| formula | symmetry | system | method | remark | result |
|---|---|---|---|---|---|
| MnSbTe | P3m1 | freestanding sheet, 2-layer | rev-vdW-DF2+SOC | doubtful | vacuum work function 4.96 eV |
| Zr3Fe2Ir | P4/mmm | Cu substituting for Ir, 1 in 4 | HSE06 hybrid DFT | doubtful: the cell isn't fully relaxed | density of electronic states g(E) within roughly 0.4 eV on either side of the Fermi level 0.530 states/eV per atom; spin polarisation in the vicinity of the Fermi level -6.98 %; total magnetic moment per cell 11.03 Bohr magnetons; maximum spin magnetic moment on a single atom 2.812 Bohr magnetons |
| HSe₂V | R3m | freestanding sheet, 3-layer | rVV10 | - | conduction band minimum below the vacuum level 4.61 eV |
| Au3Sn2Sb2 | C2/m | - | r2SCAN meta-GGA | - | density of electronic states g(E) within roughly 0.4 eV on either side of the Fermi level 0.403 states/eV per atom |